When the gas-phase reaction HfCp2Cl2 + B(OH)(OSiH3)2 → Hf(OB(OSiH3)2)CpCl2 + CpH (second reactant: a molecular model of boron's hydroxyl; surface modeled: silica) is calculated with PBE0-D3(BJ)//ωB97X-D3(BJ) (remark: not checked against measurements), the reaction enthalpy at 298 K is 0.2 kJ/mol.
When thermal ALD of TaSi2 on Si-terminated TaSi2(10-12) from Ta((CH3)3CN)(N(CH3)2)3, then SiHCl3, then H2 (doses: 10 Pa for 2 s then 100 Pa for 10 s then 100 Pa for 10 s, with 5 s purges) is calculated with a mean-field microkinetic model on RPBE//rev-vdW-DF2 (worse than guessing on published processes) (remark: this model missed its lab check; growth from the precursor alone may be false; the model has no sink for the precursor's carbon, so any that stays limits growth; saturation is unsure, as dense layers rebuild the surface; no growth of TaSi2; that may be false, as this functional puts deposition too far uphill; not yet steady), the net Si growth per cycle (400 °C) is -0.0060 atoms/nm² and the net Ta growth per cycle (400 °C) is 0.00 atoms/nm².
We ran DFT-r2SCAN on V_Si in titanium silicide (TiSi) (Pnma) (remark: not checked against measurements; uses lower magnetic states in which it wasn't relaxed) and found that its migration volume (along c) is 7.8 Å³, its Vineyard attempt frequency (along c) is 18 THz and its magnitude of the saddle's imaginary frequency (along c) is 4.6 THz.
When a C atom (bonded to 2 H and 2 C; one of 2 alike) of intact adsorbed BuNH2 on Si(100)-(2×1), with one Cl on each dimer atom (coverage 0.85 per nm²) is calculated with r2SCAN ΔSCF on r2SCAN+rVV10 geometries, the core-level C 1s binding energy (from the vacuum level of the adsorbate-free surface, calibrated to one measured line) is 290.83 eV.